Computed values

| compound | space group | functional | calculated band gap [eV] |
|---|---|---|---|
| orthorhombic Mn₃GeN | Cmcm | r2SCAN | 0.0 |
| orthorhombic MgTe₂I₆ | Fddd | HSE06 | 1.1 |
| AlGeSe | P-3m1 | evGW0 | 1.5 |
| orthorhombic BaMgSe₂ | Pnma | r2SCAN+rVV10 | 2.1 |
| HfP2S6 | Fdd2 | HSE06 | 3.3 |
| Ti3MoFe4 | Im-3m | r2SCAN | 0.0 |
| monoclinic PtWSe₄ | Cm | r2SCAN+rVV10 | 0.4 |
| orthorhombic Ni₂SiO₄ | Pnma | r2SCAN+U | 3.9 |